Calculated properties

Cu7Al [Fm-3m, no. 225], Al 2p core level, reference: aluminium, in space group 225 by DFT-r2SCAN → binding energy with respect to EF 72.34 eV, XPS chemical shift -0.36 eV, initial-state BE shift -0.58 eV, core-level shift due to final-state effects 0.22 eV